Calculated properties

Calculations on isolated Ir(ads) on biaxially strained Cu(111) (ε = −1.5%, compressive) with r2SCAN+rVV10 yield a minimum adatom–Cu distance at the TS of the lowest-barrier hop of 2.36 Å, a z_TS − z_top(clean) for the lowest-barrier hop of 1.82 Å, a q_Bader(TS), lowest-barrier hop of -0.37 e and a magnitude of the adatom's Hirshfeld spin moment at the transition state of the lowest-barrier hop of 1.17 μ_B.